r2SCAN meta-GGA gives orthorhombic Mn2OBr2 (space group Fddd, no. 70) a maximum local magnetic moment of 4.05 μ_B, a magnetization of 0.00 T and a min(E_non-FM) − EFM of -85.3 meV per magnetic atom.
DFT (PBE) gives tetragonal CeIr4B4 (space group P4_2/n, no. 86) a maximum local magnetic moment of 0.51 μ_B, a magnetization of 0.00 T, an absolute value of the spin polarization at EF of 0.0 % and a min(E_non-FM) − EFM of -1 meV per magnetic atom.